First-principles data

crystal & space group & case & theory & result \\
\hline
AlI3Cl4 & Pmn21 & - & r2SCAN+rVV10 & mean atomic volume 35.0 Å³/atom \\
Mo2Ba3O7 & I4/mmm & - & HSEsol & calculated energy gap 1.21 eV \\
chalcopyrite magnesium silicon arsenide & I-42d & temperature: 300, mass of: As, mass: 31.0 & Boltzmann equation in the hybrid HSE06, with As's mass set to 31 & proportion of lattice thermal conductivity due to interband phonon tunnelling at 300 K (Boltzmann transport, HSE06, modified mass for one element) 0.99 %; four-phonon scattering fraction for heat-carrying phonons at 300 K (BTE, HSE06, one element's mass changed) 8.5 %; Λ50% of κL accumulation (300 K, BTE, HSE06, one element's mass changed) 185.9 nm; lattice thermal conductivity along the a axis at 300 K from the Boltzmann transport equation using HSE06, with the mass of one element altered 21.40 W/(m K); BTE-calculated LTC along the b axis at 300 K using the HSE06 hybrid functional with one element assigned a different mass 21.40 W/(m K); c-axis κL at 300 K (HSE06, phonon BTE, one element's mass modified) 21.25 W/(m K) \\
BiZnAs & P1 & - & r2SCAN+rVV10 & mean atomic volume 24.7 Å³/atom \\